{"compound": "cubic InCu₆Sr₁₂", "space_group": "Im3̄, #204", "method": "r²SCAN", "Cu–Cu nearest-neighbor distance [Å]": 2.39, "nearest-neighbour Sr–Cu distance [Å]": 3.18, "nearest-neighbour Sr–In distance [Å]": 3.89}
{"compound": "monoclinic TlKTeSe₄", "space_group": "Cm, #8", "method": "r2SCAN+rVV10", "EFG V_zz (Te) [×10²¹ V/m²]": -101, "(V_xx − V_yy)/V_zz at the Te site": 0.02}